DFT results

Crystal	Space group	Method	Result
C21H21NO	P1	r2SCAN with spin–orbit coupling	magnitude of the valence-band spin splitting 0.00 meV; conduction-band spin splitting 0.00 meV
ordered K₀.₄Li₀.₆F	Amm2, orthorhombic	r2SCAN with spin–orbit coupling	magnitude of the valence-band spin splitting 0.00 meV; conduction-band spin splitting 0.00 meV
rhombohedral cesium germanium chloride	-	r2SCAN with spin–orbit coupling	magnitude of the valence-band spin splitting 6 meV; VB spin-splitting coefficient α 0.24 eV Å; ΔSO (conduction band) 0.16 eV; conduction-band spin splitting 51 meV; spin-splitting coefficient αCB 0.75 eV Å
C₁₀H₁₆Cl₂N₄O₈	P1̄, triclinic	r2SCAN with spin–orbit coupling	magnitude of the valence-band spin splitting 0.00 meV; VB spin-splitting coefficient α 0.00 eV Å; conduction-band spin splitting 0.00 meV; spin-splitting coefficient αCB 0.00 eV Å
(XeF₂)(IF₅)	I4/m, tetragonal	r2SCAN with spin–orbit coupling	magnitude of the valence-band spin splitting 0.00 meV; VB spin-splitting coefficient α 0.00 eV Å; conduction-band spin splitting 0.00 meV; spin-splitting coefficient αCB 0.00 eV Å
CdAlSbSe	R3m	r2SCAN with spin–orbit coupling	magnitude of the valence-band spin splitting 0.00 meV; conduction-band spin splitting 0.00 meV; spin-splitting coefficient αCB 0.11 eV Å
RbSe3S	P-1	r2SCAN with spin–orbit coupling	magnitude of the valence-band spin splitting 0.00 meV; VB spin-splitting coefficient α 0.00 eV Å; conduction-band spin splitting 0.00 meV; spin-splitting coefficient αCB 0.00 eV Å
Ga₂SnTe₄	Cccm, orthorhombic	r2SCAN with spin–orbit coupling	magnitude of the valence-band spin splitting 0.00 meV; VB spin-splitting coefficient α 0.00 eV Å; conduction-band spin splitting 0.00 meV; spin-splitting coefficient αCB 0.00 eV Å
C15H13N5O2	Pc	r2SCAN with spin–orbit coupling	magnitude of the valence-band spin splitting 0.00 meV; conduction-band spin splitting 0.00 meV
Tl₂UTe₂O₈	P1̄, triclinic	r2SCAN with spin–orbit coupling	magnitude of the valence-band spin splitting 0.00 meV; VB spin-splitting coefficient α 0.00 eV Å; conduction-band spin splitting 0.00 meV; spin-splitting coefficient αCB 0.00 eV Å
C₂H₂N₄O₁₂	P2₁/c, monoclinic	r2SCAN with spin–orbit coupling	magnitude of the valence-band spin splitting 0.00 meV; VB spin-splitting coefficient α 0.00 eV Å; conduction-band spin splitting 0.00 meV; spin-splitting coefficient αCB 0.00 eV Å
BiInSn₂S₅	Cmc2₁, orthorhombic	r2SCAN with spin–orbit coupling	magnitude of the valence-band spin splitting 22 meV; conduction-band spin splitting 100 meV; spin-splitting coefficient αCB 1.1 eV Å
RbKNaCl₃	P2₁/m, monoclinic	r2SCAN with spin–orbit coupling	magnitude of the valence-band spin splitting 0.00 meV; VB spin-splitting coefficient α 0.00 eV Å; conduction-band spin splitting 0.00 meV; spin-splitting coefficient αCB 0.00 eV Å
C13H13ClN2O2	P21	r2SCAN with spin–orbit coupling	magnitude of the valence-band spin splitting 0.00 meV; conduction-band spin splitting 0.00 meV
MgTiIrGa	F-43m	r2SCAN with spin–orbit coupling	magnitude of the valence-band spin splitting 0.00 meV; VB spin-splitting coefficient α 0.06 eV Å; conduction-band spin splitting 50 meV
KRhAs₂O₇	P1̄, triclinic	r2SCAN with spin–orbit coupling	magnitude of the valence-band spin splitting 0.00 meV; VB spin-splitting coefficient α 0.00 eV Å; conduction-band spin splitting 0.00 meV; spin-splitting coefficient αCB 0.00 eV Å
Ag₃PoF₇	Cm, monoclinic	r2SCAN with spin–orbit coupling	magnitude of the valence-band spin splitting 53 meV; conduction-band spin splitting 40 meV; spin-splitting coefficient αCB 0.32 eV Å
HgICl₂	P1̄, triclinic	r2SCAN with spin–orbit coupling	magnitude of the valence-band spin splitting 0.00 meV; VB spin-splitting coefficient α 0.00 eV Å; conduction-band spin splitting 0.00 meV; spin-splitting coefficient αCB 0.00 eV Å
Mg3WO6	P21/c	r2SCAN with spin–orbit coupling	magnitude of the valence-band spin splitting 0.00 meV; VB spin-splitting coefficient α 0.00 eV Å; conduction-band spin splitting 0.00 meV; spin-splitting coefficient αCB 0.00 eV Å
cristobalite-type boron phosphate	-	r2SCAN with spin–orbit coupling	magnitude of the valence-band spin splitting 0.00 meV; conduction-band spin splitting 0.00 meV
NaRhGeO₄	Imma, orthorhombic	r2SCAN with spin–orbit coupling	magnitude of the valence-band spin splitting 0.00 meV; VB spin-splitting coefficient α 0.00 eV Å; conduction-band spin splitting 0.00 meV; spin-splitting coefficient αCB 0.00 eV Å
C₁₅H₈OCl₄	P1, triclinic	r2SCAN with spin–orbit coupling	magnitude of the valence-band spin splitting 0.00 meV; conduction-band spin splitting 0.00 meV
ordered Cs₀.₅Rb₁.₅AgP	Pm, monoclinic	r2SCAN with spin–orbit coupling	magnitude of the valence-band spin splitting 0.00 meV; conduction-band spin splitting 0.00 meV; spin-splitting coefficient αCB 0.11 eV Å
InGaSeS	P-3m1	r2SCAN with spin–orbit coupling	magnitude of the valence-band spin splitting 0.00 meV; VB spin-splitting coefficient α 0.00 eV Å; conduction-band spin splitting 0.00 meV; spin-splitting coefficient αCB 0.00 eV Å
CsAgIn₂Br₈	P3̄, trigonal	r2SCAN with spin–orbit coupling	magnitude of the valence-band spin splitting 0.00 meV; VB spin-splitting coefficient α 0.00 eV Å; conduction-band spin splitting 0.00 meV; spin-splitting coefficient αCB 0.00 eV Å
RbHg₂BSe₄	I222, orthorhombic	r2SCAN with spin–orbit coupling	magnitude of the valence-band spin splitting 32 meV; VB spin-splitting coefficient α 0.30 eV Å; conduction-band spin splitting 0.00 meV; spin-splitting coefficient αCB 0.18 eV Å
Cs₂TeS₄	C2/m, monoclinic	r2SCAN with spin–orbit coupling	magnitude of the valence-band spin splitting 0.00 meV; VB spin-splitting coefficient α 0.00 eV Å; conduction-band spin splitting 0.00 meV; spin-splitting coefficient αCB 0.00 eV Å
Li₅(PO₄)F₂	Amm2, orthorhombic	r2SCAN with spin–orbit coupling	magnitude of the valence-band spin splitting 0.00 meV; conduction-band spin splitting 0.00 meV
Ba₂CaIn₂P₄	C2/m, monoclinic	r2SCAN with spin–orbit coupling	magnitude of the valence-band spin splitting 0.00 meV; VB spin-splitting coefficient α 0.00 eV Å; conduction-band spin splitting 0.00 meV; spin-splitting coefficient αCB 0.00 eV Å
BaCa₂SbP	P4mm, tetragonal	r2SCAN with spin–orbit coupling	magnitude of the valence-band spin splitting 0.00 meV; conduction-band spin splitting 0.00 meV
KAg₂AsO₄	I4̄2m, tetragonal	r2SCAN with spin–orbit coupling	magnitude of the valence-band spin splitting 0.00 meV; conduction-band spin splitting 0.00 meV
Ba₅Sb₂O₉(O₂)	C2/c, monoclinic	r2SCAN with spin–orbit coupling	magnitude of the valence-band spin splitting 0.00 meV; VB spin-splitting coefficient α 0.00 eV Å; conduction-band spin splitting 0.00 meV; spin-splitting coefficient αCB 0.00 eV Å